At the r²SCAN, for the best-conducting or the mean polarisation level, PbPo6Te2 (space group R-3) shows a ħω_p of the lowest plasmon (most conductive polarisation or polarisation average) of 5.44 eV.